one-shot HSE06 on r2SCAN+rVV10 orbitals and geometries gives a free-standing (001) film of 6 cation layers cut from tetragonal (P42/nmc) Hf0.5Zr0.5O2 (indexed on a 3.6 × 3.6 × 5.2 Å cell, Hf and Zr in alternate planes, with 2 NH3 taken up on each face per 26 Å² cell) (remark: not checked against measurements; it may have no barrier to the lower form; only metastable) a surface energy (mean of both faces, relative to the crystal and free NH3 at 0 K) of 0.6 J/m², an energy relative to the bulk monoclinic (P21/c) phase and free NH3 at 0 K of 297.2 meV per cation and an energy change from the bare film (per NH3 taken up, negative if favorable) of -0.523 eV.
r2SCAN on r2SCAN+rVV10 geometries predicts that a free-standing (001) film of 4 cation layers cut from antipolar orthorhombic (Pbca) HfO2 (indexed on a 10.0 × 5.2 × 5.0 Å cell, bare) (remark: not checked against measurements) has a surface energy (mean of both faces) of 1.9 J/m², an energy relative to the bulk monoclinic (P21/c) phase of 823.4 meV per cation, an energy of the crystal that it was cut from relative to the bulk monoclinic (P21/c) phase of 44.1 meV per cation and a magnitude of the difference between its faces' vacuum levels of 0.00 eV.
one-shot HSE06 on r2SCAN+rVV10 orbitals and geometries gives a free-standing ZrO2 slab (parent phase: non-polar orthorhombic Pbcn, orientation: (100), cation layers: 5) (Miller indices referred to a 5.0 × 5.6 × 5.2 Å cell, clean surface) (remark: not checked against measurements; the Pbcn crystal isn't quite a minimum; it may have no barrier to the lower form; only metastable) a surface energy (mean of both faces) of 1.9 J/m² and an energy relative to the bulk monoclinic (P21/c) phase of 814.2 meV per cation.